Simulation summary

chalcopyrite zinc silicon diarsenide (space group I-42d, #122) (ε$_{biax}$ = -3% in the (100) plane, all other strains zero) was studied in PBE, where its conduction-band effective mass equals 0.34 m_e.